DFT results

r2SCAN+rVV10 gives the (110) surface of Li2MgH4 (Cmmm) a surface energy of 0.3 J/m².
r2SCAN+rVV10 gives the (010) surface plane of BeCdSe2 (Pna2_1, No. 33) a surface energy of 0.5 J/m².
DFT (r2SCAN) predicts that the (100) surface of Y3Au4Ga7 (C2/m) has a surface energy of 1.1 J/m².
r2SCAN+rVV10 gives the (110) surface plane of Ba3Cl4F4Pb (P4mm, No. 99) a surface energy of 0.6 J/m².
r2SCAN+rVV10 predicts that the (110) surface of GaBi2Te (P4/mmm) has a surface energy of 0.3 J/m².
DFT (r2SCAN) gives the (110) surface plane of kesterite AgCuSe4SnZn (remark: may be polar) a surface energy of 0.4 J/m².
DFT (r2SCAN) predicts that the (100) surface plane of cubic AsGa has a surface energy of 1.0 J/m². When AsGa (zinc-blende, F-43m) is measured, the surface energy is 0.86 J/m² ((110) face).
DFT (r2SCAN) gives the (015) surface plane of C2InNb5 (Immm, No. 71) a surface energy of 2.3 J/m².
DFT (r2SCAN) gives the (100) surface plane of HgO4Y2 (Fd-3m, No. 227) a surface energy of 0.8 J/m².
r2SCAN+rVV10 predicts that the (114) surface plane of CdP2Sn chalcopyrite has a surface energy of 0.9 J/m².
DFT (r2SCAN) predicts that the (0001) surface plane of BiLi3S3 (P-31m, No. 162) has a surface energy of 0.2 J/m².
r2SCAN+rVV10 predicts that the (110) surface of half-Heusler TiNiSn (F-43m) (no spin) has a surface energy of 2.3 J/m².
r2SCAN+rVV10 gives the (01-15) surface plane of ordered Cd0.5Zn0.5Te0.5Se0.5 (R3m, No. 160) (remark: may be polar) a surface energy of 0.6 J/m².
r2SCAN+rVV10 predicts that the (11-20) surface plane of BaO4Sn3 (P-62c, No. 190) has a surface energy of 0.6 J/m².
DFT (r2SCAN) gives the (11-2) surface plane of Au3LaSi2 (C2/m, No. 12) a surface energy of 0.9 J/m².
DFT (r2SCAN) predicts that the (102) surface plane of B2GaNb5 (I4/mcm, No. 140) has a surface energy of 2.6 J/m².
r2SCAN+rVV10 gives the (100) surface plane of BeHg4Se5 (I-4, No. 82) a surface energy of 0.3 J/m².
DFT (r2SCAN) gives the (210) surface plane of FeB-type SiZr a surface energy of 1.6 J/m².
DFT (r2SCAN) gives the (122) surface plane of Ag3Au2 (P-1, No. 2) a surface energy of 0.9 J/m².
DFT (r2SCAN) gives the (110) surface of Ag3Au2Sn (Fddd) a surface energy of 0.7 J/m².
r2SCAN+rVV10 predicts that the (211) surface of La5AgSe8 (I-4) has a surface energy of 0.7 J/m².
r2SCAN+rVV10 gives the (100) surface plane of Ga2MgN4Sn (Pmn2_1, No. 31) a surface energy of 2.0 J/m².
DFT (r2SCAN) gives the (010) surface plane of CrPt5 (Cmmm, No. 65) a surface energy of 1.8 J/m².
r2SCAN+rVV10 gives the (001) surface plane of beta-O5V2 a surface energy of 0.2 J/m².
DFT-PBEsol gives the (041) surface plane of Ag4Ga2La (Cmmm, No. 65) a surface energy of 1.0 J/m².
DFT (r2SCAN) gives the (110) surface plane of InNdO4Sr (I4mm, No. 107) (remark: perhaps lowered by a distortion) a surface energy of 1.5 J/m².
r2SCAN+rVV10 gives the (33-1) surface plane of Hg3Se2Te (Cc, No. 9) a surface energy of 0.3 J/m².
r2SCAN+rVV10 gives the (213) surface of Cu2ZnGeTe4 (I-4) a surface energy of 0.6 J/m².
DFT (r2SCAN) predicts that the (010) surface plane of C2TiV2 (Immm, No. 71) has a surface energy of 2.4 J/m².
DFT (r2SCAN) predicts that the (011) surface plane of Al3Nb12Ta (Pmmm, No. 47) has a surface energy of 2.4 J/m².
DFT-PBEsol gives the (100) surface plane of HgMg2 (Pnma, No. 62) a surface energy of 0.8 J/m².
DFT (r2SCAN) predicts that the (112) surface plane of BaPd2Sb2 (P4/nmm, No. 129) has a surface energy of 0.6 J/m².